r²SCAN run on Sr5Si2As [Fmmm, orthorhombic], Ge_As defect, 1/4 substitution finished: density of states within about 0.4 eV of the Fermi level = 0.331 states/eV per atom